DFT results

Q: What does optB88-vdW//rev-vdW-DF2 give for the elementary step Mo((CH3)3CN)2Cl2* → Mo((CH3)3CN)2Cl* + Cl* on an O-precovered (11.4 nm⁻²) Mo(110) slab (supercell area of 1.75 nm²) (remark: the same calculation in rev-vdW-DF2 missed its lab check on clean surfaces' barriers; the layer has a lower arrangement that the search missed; the barrier may be too high, as the path starts above the reactants' lowest state; the layer rearranges into a higher form than its reference, and a lower one may exist)?
A: The energy of the transition state relative to the gas-phase reactant is -1.30 eV.

Task: estimate the r2SCAN+rVV10//rev-vdW-DF2 result for the splitting of surface-bound SiH4 into adsorbed SiH3 and one hydrogen adatom on the silicon-terminated (112) face of tetragonal WSi2 precovered with 16.9 fluorine atoms per square nanometer (supercell area of 1.24 nm²) (remark: the same calculation in rev-vdW-DF2 missed its lab check on clean surfaces' barriers; the layer has a lower arrangement that the search missed; the surface itself rearranges; the layer rearranges into a higher form than its reference, and a lower one may exist; may include a further rebuilding of the surface).
Answer: energy of the transition state relative to the gas-phase reactant 1.52 eV and energy of the transition state less that on the clean surface, both relative to the gas 1.37 eV

Task: estimate the RPBE//rev-vdW-DF2 result for the reaction AlCl3* → AlCl2* + Cl* on Al-terminated θ-CuAl2(001) precovered with 3.8 (Cp) per nm² (1.83 nm² cell) (remark: the surface itself rearranges; the layer rearranges into a higher form than its reference, and a lower one may exist; the search may have missed a lower arrangement of the layer; any barrier to entering the layer is left out; only an estimate, as no saddle converged).
Answer: energy of the transition state relative to the gas-phase reactant 1.68 eV

Q: What does RPBE//rev-vdW-DF2 give for the reaction SiH3N(CH3)2* → SiH2N(CH3)2* + H* on Si-terminated Mo3Si(110) precovered with 7.4 Br per nm² (1.35 nm² cell) (remark: getting through the layer probably has a higher barrier)?
A: The energy of the transition state relative to the gas-phase reactant is 2.46 eV.

Task: estimate the rev-vdW-DF2 result for the reaction Rh(C2H4)2(acac)* → Rh(CH3C(O)CHC(CH2)O)(C2H4)2* + H* on Rh(111) precovered with 6.4 CH3 per nm² (1.57 nm² cell, acac: acetylacetonate) (remark: this method missed its lab check on clean surfaces' barriers; the barrier may be too high, as the path starts above the reactants' lowest state; any barrier to entering the layer is left out).
Answer: energy of the transition state relative to the gas-phase reactant 0.11 eV

Task: estimate the optB88-vdW//rev-vdW-DF2 result for the splitting of surface-bound CH3CH(CH3)OH into surface-bound CH3C(CH3)OH and H on the ruthenium (0001) surface already carrying 1.9 cyclopentadienyl ligands per square nanometer (supercell area of 1.59 nm²) (remark: the same calculation in rev-vdW-DF2 missed its lab check on clean surfaces' barriers; any barrier to entering the layer is left out).
Answer: energy of the transition state relative to the gas-phase reactant 0.26 eV

Task: estimate the r2SCAN+rVV10//rev-vdW-DF2 result for the surface reaction N2H4(ads) → 2 NH2(ads) on Ir(111) with PF3 preadsorbed at a coverage of 2.9 nm⁻² (supercell area of 1.03 nm²) (remark: the same calculation in rev-vdW-DF2 missed its lab check on clean surfaces' barriers; the barrier may be too low, as DFT didn't follow the whole path; any barrier to entering the layer is left out).
Answer: energy of the transition state relative to the gas-phase reactant -1.61 eV

Q: What does rev-vdW-DF2 give for the reaction Ni(CH2CHCH2)(Cp)* → Ni(CH2CHCH)(Cp)* + H* on Si-terminated NiSi2(111) precovered with 5.2 I per nm² (supercell area of 1.15 nm²) (remark: this method missed its lab check on clean surfaces' barriers; the barrier may be too high, as the path starts above the reactants' lowest state; the barrier may be too low, as DFT didn't follow the whole path; any barrier to entering the layer is left out)?
A: The energy of the transition state relative to the gas-phase reactant is -0.14 eV.

Task: estimate the RPBE//rev-vdW-DF2 result for the reaction cyclo[CH2CH2CH2CH2CH2CH2]* → cyclo[CH2CH2CH2CH2CH2CH]* + H* on Pt(111).
Answer: energy of the transition state relative to the gas-phase reactant 1.25 eV

Q: What does optB88-vdW//rev-vdW-DF2 give for F loss from TaF5* to give TaF4* and F* on the Al-terminated (110) facet of Al3Ta already carrying 17.2 H adatoms per nm² (supercell area of 1.4 nm²) (remark: the same calculation in rev-vdW-DF2 missed its lab check on clean surfaces' barriers; the surface itself rearranges; the search may have missed a lower arrangement of the layer; may include a further rebuilding of the surface; any barrier to entering the layer is left out)?
A: The energy of the transition state relative to the gas-phase reactant is -0.83 eV.

Q: What does RPBE//rev-vdW-DF2 give for the reaction Ni(Me-amd)2* → Ni(CH3NC(CH3)NCH2)(Me-amd)* + H* on Ni/Si-terminated NiSi(111) precovered with 2.6 Si per nm² (1.54 nm² cell, Me-amd: N,N'-dimethylacetamidinate) (remark: the saddle has no imaginary mode on a rigid slab; DFT didn't follow the whole path)?
A: The energy of the transition state relative to the gas-phase reactant is 0.92 eV.

Q: What does RPBE//rev-vdW-DF2 give for the reaction Al(C2H5)2(Cp)* → Al(C2H5)2* + (Cp)* on Al-terminated D023-ZrAl3(110) (remark: a reactant or product has no intact minimum)?
A: The energy of the transition state relative to the gas-phase reactant is 0.39 eV.

Q: What does rev-vdW-DF2 give for the SiHCl3* → SiCl3* + H* step on a CoSi(100) slab with Co/Si termination and 1.3 iPr-amd per nm² already adsorbed (1.56 nm² cell, iPr-amd: N,N'-diisopropylacetamidinate) (remark: this method missed its lab check on clean surfaces' barriers; any barrier to entering the layer is left out)?
A: The energy of the transition state relative to the gas-phase reactant is -0.06 eV.

Task: estimate the rev-vdW-DF2 result for the reaction Sc(MeCp)3* → Sc(MeCp)2* + (MeCp)* on Al/Sc-terminated Al3Sc(111) precovered with 3.4 C2H5 per nm² (2.03 nm² cell) (remark: this method missed its lab check on clean surfaces' barriers; the barrier may be too high, as the path starts above the reactants' lowest state; only an estimate, as no saddle converged).
Answer: energy of the transition state relative to the gas-phase reactant 0.59 eV

Q: What does r2SCAN+rVV10//rev-vdW-DF2 give for the reaction NH3* → NH2* + H* on Al/Co-terminated CoAl(110) precovered with 6.6 AlCl per nm² (0.91 nm² cell) (remark: the same calculation in rev-vdW-DF2 missed its lab check on clean surfaces' barriers; any barrier to entering the layer is left out; the slab's lower magnetic state isn't used)?
A: The energy of the transition state relative to the gas-phase reactant is 0.05 eV.

Task: estimate the RPBE//rev-vdW-DF2 result for the reaction Zr(N(CH3)2)3(Cp)* → Zr(cyclo[CCHCHCHCH])(N(CH3)2)3* + H* on Si-terminated ZrSi2(021) (axes c < a < b).
Answer: energy of the transition state relative to the gas-phase reactant 1.54 eV

Task: estimate the RPBE//rev-vdW-DF2 result for SiCl4* dissociating to SiCl3* and Cl* on δ-Ni2Si(100) (b < a < c), Ni-terminated and precovered with 22.9 Ni/nm² (supercell area of 1.05 nm²) (remark: the saddle is mainly another motion than the bond's breaking; further bonds break past the saddle).
Answer: energy of the transition state relative to the gas-phase reactant 0.40 eV

Task: estimate the optB88-vdW//rev-vdW-DF2 result for the reaction MoH2Cp2* → MoH2(Cp)* + (Cp)* on Si-terminated tetragonal MoSi2(112) precovered with 6.1 Cl per nm² (supercell area of 1.65 nm²) (remark: the same calculation in rev-vdW-DF2 missed its lab check on clean surfaces' barriers; the surface itself rearranges; the layer rearranges into a higher form than its reference, and a lower one may exist; the search may have missed a lower arrangement of the layer; may include a further rebuilding of the surface; DFT didn't follow the whole path).
Answer: energy of the transition state relative to the gas-phase reactant 1.55 eV

Q: What does rev-vdW-DF2 give for the reaction AlCpCl2* → AlCl2* + (Cp)* on Al-terminated NiAl(100) (remark: this method missed its lab check)?
A: The energy of the transition state relative to the gas-phase reactant is -3.16 eV.

Task: estimate the RPBE//rev-vdW-DF2 result for the reaction Rh(CH2CHCH2)(CO)2* → Rh(CH2CHCH2)(CO)* + CO* on Si-terminated MnP-type RhSi(011) (axes b < a < c) precovered with 3.8 CH2CHCH2 per nm² (supercell area of 1.58 nm²) (remark: the layer has a lower arrangement that the search missed; the layer rearranges into a higher form than its reference, and a lower one may exist; any barrier to entering the layer is left out).
Answer: energy of the transition state relative to the gas-phase reactant 1.36 eV

Task: estimate the r2SCAN+rVV10//rev-vdW-DF2 result for the reaction Al(C2H5)3* → Al(C2H5)2* + C2H5* on Al/Rh-terminated RhAl(110) precovered with 3.0 PF3 per nm² (1.01 nm² cell) (remark: the same calculation in rev-vdW-DF2 missed its lab check on clean surfaces' barriers; the layer rearranges into a higher form than its reference, and a lower one may exist).
Answer: energy of the transition state relative to the gas-phase reactant -1.10 eV and energy of the transition state less that on the clean surface, both relative to the gas 0.74 eV

Q: What does RPBE//rev-vdW-DF2 give for F loss from RuF5* to give RuF4* and F* on the Al-terminated (100) facet of RuAl already carrying 22.3 Ru adatoms per nm² (supercell area of 1.07 nm²) (remark: the layer has a lower arrangement that the search missed; counts from the reactant's rearranged layer; the layer is metastable; further bonds break past the saddle)?
A: The energy of the transition state relative to the gas-phase reactant is -3.31 eV and the energy of the transition state less that on the clean surface, both relative to the gas is 3.90 eV.